Computed values

crystal	system	functional	remark	result
gas-phase electron-impact dissociative ionization BiOF + e⁻ → O⁺ + BiF + 2e⁻	-	PBE0-D3(BJ)//ωB97X-D3(BJ)	not checked against measurements	thermochemical reaction threshold ΔE(0 K) 17.26 eV
an isolated pair of neutral F and Xe atoms	lowest electronic state found, relative to the separate atoms	scalar-relativistic ωB97M-V	not checked against measurements	interaction potential at an internuclear distance of 1.8 Å 1.168 eV; interaction potential at an internuclear distance of 2 Å 0.075 eV; interaction potential at an internuclear distance of 2.2 Å -0.262 eV
SiMe3Cl adsorbed on bare Si(100), with buckled dimers (p(2×2))	coverage 0.85 per nm², reacted: split into SiC3H9 (on Si) and Cl (on Si), 1 Si-Cl bond opened	r2SCAN+rVV10	this method missed its lab check; other products may be lower	reactive adsorption energy from the gas (negative if exothermic) -2.34 eV
gas-phase reaction Ru(cyclo[CHCHCHCHN])(EtCp) + Si(OH)(OSiH3)3 → Ru(EtCp)(OH) + Si(OSiH3)3(cyclo[NCHCHCHCH])	second reactant: a molecular model of a lone silanol; surface modeled: silica	transition-state theory with Eckart tunneling on r2SCAN-D4//ωB97X-D3(BJ)	not checked against measurements; in ωB97M-V at 300 °C it's limited by the products' separation, so only an upper bound	log10 of the bimolecular rate constant in cm³/(molecule·s) at 100 °C (high-pressure limit) -37.4; log10 of the bimolecular rate constant in cm³/(molecule·s) at 200 °C (high-pressure limit) -31.3; log10 of the bimolecular rate constant in cm³/(molecule·s) at 300 °C (high-pressure limit) -27.4; log10 of the bimolecular rate constant in cm³/(molecule·s) at 400 °C (high-pressure limit) -24.7
clean (111) surface of copper in comparison with amorphous Ta$_2$O$_5$ bearing 4.7 OH per square nanometer	initial uptake of HfCl4 after the inhibitor ethanol (100 Pa; a layer with a one-molecule gap in each cell wherever it stays), precursor pressure at the surface 10 Pa	transition-state theory on optB88-vdW//r2SCAN+rVV10 (no better than guessing on published processes)	r2SCAN+rVV10 missed its lab check on sticking probabilities; first steps on ideal surfaces, not a film's selectivity; one patch of a glass that a learned potential made; the limits are for a further step that takes 1 s or no time; the slab has a lower form; this approach missed its lab check on selectivity; uptake on Ta2O5 may be too low	lower limit of the common logarithm of the Cu(111)-to-Ta$_2$O$_5$ uptake-rate ratio at 150 °C -8.1; lower limit of the common logarithm of the Cu(111)-to-Ta$_2$O$_5$ uptake-rate ratio at 250 °C -9.6; lower limit of the common logarithm of the Cu(111)-to-Ta$_2$O$_5$ uptake-rate ratio at 350 °C -10.6; upper bound for the uptake rate on Cu(111) relative to that on Ta$_2$O$_5$, as log10, at 150 °C 0.0; upper bound for the uptake rate on Cu(111) relative to that on Ta$_2$O$_5$, as log10, at 250 °C 0.0; upper bound for the uptake rate on Cu(111) relative to that on Ta$_2$O$_5$, as log10, at 350 °C 0.0
gaseous In(AsH3)	name: (arsine)indium	ωB97M-V without VV10//ωB97X-D3(BJ)	not checked against measurements	isotropic static electronic polarizability 17.0 Å3
gas-phase dissociation TeH(OMe) → TeH + OCH3	-	CCSD(T)//ωB97X-D3(BJ)	not checked against measurements	D_0 2.07 eV
gaseous i-C3F7	name: heptafluoroisopropyl radical	binary-encounter-Bethe (BEB) theory on Hartree-Fock orbitals with an ωB97M-V threshold	not checked against measurements	incident electron energy at maximum ionization cross section 127 eV
unsupported 7-cation-layer Hf$_{0.5}$Zr$_{0.5}$O$_2$ (101) slab cleaved from the centrosymmetric orthorhombic Pbcn phase	indices defined for lattice constants 4.9, 5.7, 5.2 Å, hafnium and zirconium occupying alternate planes, nothing adsorbed	LDA on r2SCAN+rVV10 geometries	not checked against measurements	surface energy σ (mean of both faces) 1.7 J/m²; E$_{rel}$ (reference: bulk monoclinic P21/c) 811.5 meV per cation; energy of the uncleaved crystal above the bulk monoclinic phase (space group P21/c) 194.4 meV per cation; abs(E$_{vac}$(top face) − E$_{vac}$(bottom face)) 0.00 eV
LiF surface with (100) orientation	reaction Li* + F* + CH4(g) → Li vacancy + Li(CH3)(g) + HF(g) at a top Li atom (originally bonded to 5 F), 1.18 nm² supercell	RPBE//r2SCAN+rVV10	r2SCAN+rVV10 missed its lab check on which materials etch	overall reaction energy, normalised to the number of atoms removed 5.82 eV
amorphous In-Ga-Zn oxide (In:Ga:Zn = 1:3:6)	O atom (bonded to 1 In, 1 Ga and 2 Zn; 3.38 Å from the defect) at interstitial H (charge +1; as a hydroxyl; nearest metals Ga at 2.4 Å, In at 2.6 Å, In at 2.6 Å, Zn at 2.7 Å and Zn at 2.9 Å)	LAK on r2SCAN geometries	such values missed their lab check; a learned potential made the glass; the sign means little, as η is near 1	nuclear quadrupole coupling constant C_Q of ¹⁷O 3.42 MHz
gaseous SiHBr2⁺	singlet, cation of: dibromosilyl radical	ωB97X-D3(BJ)	-	Hirshfeld charge on Si 0.59 e; Hirshfeld charge on H 0.03 e; net charge on each Br atom from Hirshfeld population analysis 0.19 e
gallium interstitial in amorphous Al$_2$O$_3$	charge q = +3, E$_F$ − E$_{VBM}$ = E$_g$/2, mean of the per-cell minimum-energy sites	r2SCAN+rVV10 on r2SCAN geometries	not checked against measurements; a learned potential made the glass	heat of solution relative to bulk Ga 1.36 eV; incorporation energy relative to an isolated Ga atom -1.67 eV
AlN (aluminum nitride)	boron-for-aluminum substitution complexed with an oxygen-for-nitrogen substitution, charge +1, Cs symmetry, local vibrational mode: the highest of 2	HSE06 at r2SCAN's lattice	-	ν$_{harm}$ 983 1/cm
an isolated pair of neutral Co and Ge atoms	lowest electronic state found, spin-unrestricted	scalar-relativistic r2SCAN	-	difference between the numbers of majority- and minority-spin electrons at 1.2 Å 1; difference between the numbers of majority- and minority-spin electrons at 1.3 Å 1; difference between the numbers of majority- and minority-spin electrons at 1.4 Å 1; difference between the numbers of majority- and minority-spin electrons at 1.5 Å 1; difference between the numbers of majority- and minority-spin electrons at 1.6 Å 1
reaction Cu(P(CH3)3)(acac)(g) + 3 Al(C2H5)3(g) → CuAl2(s) + Al(C2H5)2(acac)(g) + P(CH3)3(g) + 7 C2H4(g) + 7/2 H2(g)	acac: acetylacetonate	ωB97M(2) with measured sublimation enthalpies and rev-vdW-DF2's formation energy of the solid	the same calculation in ωB97M-V missed its lab check	reaction enthalpy at 298 K 3.30 eV
sapphire (Al$_2$O$_3$)	rhenium-for-aluminum substitution, charge state +1, 3 unpaired electrons, free-carrier scattering neglected, defect concentration 1 × 10²⁰ cm⁻³, T = 300 K, RTA	r2SCAN + T-matrix and Boltzmann transport	this method missed its lab check on dopants that give free carriers; the defect's scattering is probably a little low; leaves out scattering by the defect's spin or reorientation; may not be converged in the phonon mesh	vibrational frequency below which modes carry 50% of the phonon heat flux 5.3 THz; MFP below which phonons contribute 50% of the lattice thermal conductivity 28 nm
V replacing Mo in isolated single-layer 2H-MoTe$_2$	-	dielectric-dependent range-separated hybrid r2SCAN	-	favored charge state with the Fermi energy at the gap centre -1 e; maximum stable defect charge q$_{max}$ 1 e; lowest thermodynamically stable charge state -1 e
a-SiO$_2$ (4.1 OH/nm²)	reaction O-H* + Mo(NtBu)2(NMe2)2 → O-Mo(NtBu)2(NMe2)* + HNMe2 (Mo(NtBu)2(NMe2)2 = bis(tert-butylimido)bis(dimethylamido)molybdenum) at a full inhibitor layer of (dimethylamino)trimethylsilane (bound by SiMe3(NMe2) + H* → SiC3H9* + C2H7N; 2.8 per nm²), surface cell area 1.45 nm²	r2SCAN+rVV10	one patch of a glass that a learned potential made; the slab has a lower form	q$_B$(reacting O, TS) from Bader charge analysis -1.57 e; q$_B$(reacting H, TS) from Bader charge analysis 0.47 e; q$_B$(reacting Mo, TS) from Bader charge analysis 2.26 e; q$_B$(reacting N, TS) from Bader charge analysis -1.15 e
porous organosilicate glass (SiCOH) with two methyl groups to three Si (modelled as Si27C18O45H54)	one CH4 molecule, at one cell's bottleneck, centred 2.66 Å from the nearest atom of the undisturbed glass, closest contact H to H 2.25 Å	r2SCAN+rVV10	not checked against measurements; the glass is a bond-switching model; one of the path's saddles is unconfirmed, so the barrier may be too low	E$_a$ for permeation (highest transition state on the easiest route through the glass vs. the free gas) -0.14 eV; bottleneck energy of the easiest diffusion path through the glass, relative to the most stable site 0.13 eV; ZPVE contribution to the permeation energy barrier 0.03 eV
Na + La system (two neutral atoms in free space)	sign convention: + for a positive La end, state: lowest found	scalar-relativistic r2SCAN	-	dipole moment at R = 1.1 Å 3.70 D; dipole moment at R = 1.2 Å 3.02 D; dipole moment at R = 1.3 Å 2.77 D; dipole moment at R = 1.4 Å 2.69 D; dipole moment at R = 1.5 Å 1.67 D; dipole moment at R = 1.6 Å 1.50 D
H atom transfer from adsorbed CH$_3$NCH$_2$ to the Al-terminated RuAl(100) surface, leaving CH$_3$NCH*	-	optB88-vdW//rev-vdW-DF2	not checked against measurements	reaction energy with each species adsorbed separately 0.08 eV
the reaction 3 Ir(Me-amd)(CO)2(g) + 5 SiH4(g) → Ir3Si5(s) + 3 CH3CHNCH3(g) + 3 HCN(g) + 6 CO(g) + 23/2 H2(g)	Me-amd: N,N'-dimethylacetamidinate	r2SCAN+rVV10//rev-vdW-DF2	this method missed its lab check, putting depositions too far uphill	electronic energy of reaction 3.73 eV; reaction Gibbs energy at 200 °C with all gaseous species at partial pressures of 1 bar -6.93 eV; reaction Gibbs energy at 300 °C with all gaseous species at partial pressures of 1 bar -8.86 eV; reaction Gibbs energy at 400 °C with all gaseous species at partial pressures of 1 bar -10.80 eV
Al–Y co-doped polar o-phase Hf$_{0.5}$Zr$_{0.5}$O$_2$ (Pca2_1) with Al on 6.25% and Y on 6.25% of cation sites, compensated by vacancies on 3.12% of O sites	σ = 0, Hf$_{14}$Zr$_{14}$Al$_2$Y$_2$O$_{62}$ SQS (one configuration), homogeneous P reversal through Pbcm, O anions traversing the metal planes	LDA	not checked against measurements	polarisation switching barrier 139.9 meV per formula unit; energy difference between the reversed and initial states at fixed dopant positions 4.6 meV per formula unit; ½ΔP on switching, c-axis component 76.4 μC cm⁻²